{"formula": "cadmium antimonide CdSb₂", "sg": "I4₁22, no. 98", "case": "(110) biaxial strain, ε = +1.5%", "xc": "MACE-MPA-0 (machine-learned potential)", "lowest zone-centre optic mode frequency (negative when imaginary) [cm^-1]": 28.68}
{"formula": "Li₂Hg₂PSb", "sg": "R3m, no. 160", "xc": "DFT-PBEsol", "mass density [g/cm3]": 7.341, "⟨d_NN⟩ [angstrom]": 2.655, "lattice parameter a [angstrom]": 4.490, "unit-cell parameter c [angstrom]": 22.07, "average distance from the Hg site to its 10 nearest neighbors [angstrom]": 3.012}
{"formula": "hafnium zirconium arsenide HfZr₅As₈", "sg": "I-4, no. 82", "xc": "DFT-PBEsol", "formation energy per atom [eV per atom]": -0.98}
{"formula": "CaZrGeO₅", "sg": "C2/c, no. 15", "case": "(001) biaxial strain, ε = +0.8%", "xc": "DFT-r2SCAN", "average high-frequency dielectric constant": 3.614, "orientationally averaged refractive index in the long-wavelength limit": 1.901}
{"formula": "Y₄AgZn intermetallic", "sg": "P4/mmm, no. 123", "xc": "DFT-PBEsol", "lowest zone-centre optic mode frequency (negative when imaginary) [cm^-1]": 62.27}
{"formula": "VNICl₃", "sg": "P-1, no. 2", "xc": "rVV10", "lattice parameter a [angstrom]": 5.983, "b lattice parameter [angstrom]": 7.689, "unit-cell parameter c [angstrom]": 8.130, "mass density [g/cm3]": 3.196, "⟨d_NN⟩ [angstrom]": 2.045}
{"formula": "AuAgIn₄ intermetallic", "sg": "P4/mmm, no. 123", "xc": "HISS", "calculated E_gap [eV]": 0.00}
{"formula": "Au2S", "sg": "Pn-3m", "xc": "DFT-r2SCAN", "calculated E_gap [eV]": 2.44}
{"formula": "SbTeS", "sg": "C2/m", "xc": "DFT-PBEsol", "remark": "doubtful", "average high-frequency dielectric constant": 17.52, "orientationally averaged refractive index in the long-wavelength limit": 4.186}
{"formula": "Sr₂YScNi₄Zn₂", "sg": "C222, no. 21", "xc": "DFT-r2SCAN", "formation energy per atom [eV per atom]": -0.16}
{"formula": "magnesium mercury tungsten nitride MgHg₂WN₄", "sg": "I-42m, no. 121", "xc": "DFT-PBEsol", "average volume per atom [A^3/atom]": 14.7}
{"formula": "gold bismuth oxide AuBiO₄", "sg": "I-4, no. 82", "xc": "MACE-MPA-0 (machine-learned potential)", "remark": "doubtful: it relaxed to a cell whose proportions differ from the given one's by over 8%", "elastic constant C44 [GPa]": 7.03, "VRH Poisson's ratio": 0.336, "longitudinal wave velocity of the polycrystalline aggregate [km/s]": 2.375, "transverse sound velocity v_t of the polycrystalline aggregate [km/s]": 1.180, "Debye temperature from elastic constants [K]": 151.5}